Q: What does HSE give for a sheet of NiO (+1.6% in-plane uniaxial strain perpendicular to the shortest lattice vector)?
A: The net magnetic moment μ is 0.72 μB/atom.

Q: What does LDA give for TaFeTe<sub>4</sub> (#187)?
A: The net magnetic moment μ is 0.26 μB/atom.

Task: estimate the GGA-PBEsol result for CrNBr (#65) (6 GPa).
Answer: net magnetic moment μ 0.59 μB/atom

Task: estimate the r²SCAN result for MnFeCo2 (P2/m).
Answer: net magnetic moment μ 2.44 μB/atom

Q: What does PBE+U give for CdMnSe2 (Pm)?
A: The net magnetic moment μ is 0.00 μB/atom.

Task: estimate the r²SCAN result for CoCu<sub>3</sub>F<sub>6</sub> (#14).
Answer: net magnetic moment μ 0.00 μB/atom

Q: What does r²SCAN give for CrRbSe<sub>2</sub>O<sub>8</sub> (#164)?
A: The net magnetic moment μ is 0.00 μB/atom.

Task: estimate the GGA-PBE result for a sheet of VSSe (+0.5% biaxial strain in its plane).
Answer: net magnetic moment μ 0.33 μB/atom